First-principles data

When gaseous AlH(NH3) (name: amminehydridoaluminium) is calculated with binary-encounter-Bethe (BEB) theory on Hartree-Fock orbitals with an ωB97M-V threshold (remark: not checked against measurements), the maximum total electron ionization cross section σ_max is 8.20 Å² and the electron energy E_max at peak ionization cross section is 50 eV. When gaseous Ru(cod)(CO) (name: carbonyl(1,5-cyclooctadiene)ruthenium) is calculated with binary-encounter-Bethe (BEB) theory on Hartree-Fock orbitals with an ωB97M-V threshold (remark: not checked against measurements; Hartree-Fock's electronic state may differ from DFT's), the maximum total electron ionization cross section σ_max is 28.5 Å² and the electron energy E_max at peak ionization cross section is 76 eV.